[the study of a defect in HSE06 (with r2SCAN+rVV10's lattice and size correction)] orthorhombic C2N2 [Pbca], P substitutional on C: defect's donor level by HSE06, below the conduction-band bottom = 3.18 eV, defect's acceptor level by HSE06, above the valence-band top = 4.99 eV, defect's deepest level by HSE06, from the nearer band edge = 2.91 eV
[the study of a defect in HSE06 (with r2SCAN's lattice and size correction)] R-Nb2O5, interstitial O: defect's donor level by HSE06, below the conduction-band bottom = 2.70 eV, defect's acceptor level by HSE06, above the valence-band top = 2.12 eV, defect's deepest level by HSE06, from the nearer band edge = 1.70 eV
[the study of a defect in HSE06 (with r2SCAN's lattice and size correction)] 3C-CSi, Cr substitutional on Si: defect's donor level by HSE06, below the conduction-band bottom = 2.05 eV, defect's deepest level by HSE06, from the nearer band edge = 0.18 eV
[the study of a defect in HSE06 (in r2SCAN+rVV10's lattice)] orthorhombic FIn [Pbcm], interstitial Br atom: defect's donor level by HSE06, below the conduction-band bottom = 0.23 eV, defect's acceptor level by HSE06, above the valence-band top = 0.66 eV, defect's deepest level by HSE06, from the nearer band edge = 0.23 eV